wurtzite AlN in P63mc, Pd on Al's site, charge 0, spin 3/2, about C3v symmetry, nucleus: N with 4 Al at 1.89 to 1.91 Å, 3.07 Å from the atom with the most spin by DFT-HSE06 => isotropic ¹⁴N hyperfine coupling a 1.32 MHz, axial ¹⁴N hyperfine coupling b (A∥ = a + 2b) 0.43 MHz, quadrupole coupling eQVzz/h of ¹⁴N 0.10 MHz, net spin on the atom (in its Voronoi cell) 0.025 electrons, net s spin on the atom (in its PAW sphere) 0.002 electrons, net p spin on the atom (in its PAW sphere) 0.016 electrons
h-BN, complex of a N vacancy and an Al-for-B substitution, at the measured lattice, charge 0, spin 1/2, about C2 symmetry, nucleus: N with 2 B at 1.41 to 1.43 Å and 1 Al at 1.79 Å, 2.9 Å from the atom with the most spin, mean of 2 alike by r2SCAN on HSE06 geometries (remark: in a test radical the isotropic part was over 25% off the all-electron value) => isotropic ¹⁴N hyperfine coupling a 2.94 MHz, axial ¹⁴N hyperfine coupling b (A∥ = a + 2b) 0.64 MHz
α-GaN, complex of a Li-for-Ga substitution and an As-for-N substitution, charge +1, spin 1/2, about C1 symmetry, nucleus: N with 1 Li at 1.89 Å and 3 Ga at 1.90 to 1.93 Å, 2.75 Å from the atom with the most spin by DFT-HSE06 (remark: a lower, rearranged state exists) => isotropic ¹⁴N hyperfine coupling a 25.9 MHz, axial ¹⁴N hyperfine coupling b (A∥ = a + 2b) 8.28 MHz, quadrupole coupling eQVzz/h of ¹⁴N -1.13 MHz, field-gradient asymmetry η 0.41, net spin on the atom (in its Voronoi cell) 0.164 electrons, net s spin on the atom (in its PAW sphere) 0.011 electrons